Computed values

[strained cells' stresses (r2SCAN+rVV10)] orthorhombic GeS, temperature: 300, carriers: holes, doping: 19: longitudinal elastic constant supplied to AMSET = 62 GPa
[strained cells' stresses (r2SCAN+rVV10)] AgAuSc2O4 (P2/m), temperature: 300, carriers: holes, doping: 19: longitudinal elastic constant supplied to AMSET = 204 GPa
[strained cells' stresses (r2SCAN+D4)] AlSiTe (R-3m), temperature: 300, carriers: electrons, doping: 19: longitudinal elastic constant supplied to AMSET = 59 GPa
[strained cells' stresses (r2SCAN+rVV10)] K2CuVTe4 (Fddd), temperature: 300, carriers: electrons, doping: 19: longitudinal elastic constant supplied to AMSET = 29 GPa
[DFT-r2SCAN] BeGeN2 (P21), temperature: 300, carriers: holes, doping: 18: longitudinal elastic constant supplied to AMSET = 420 GPa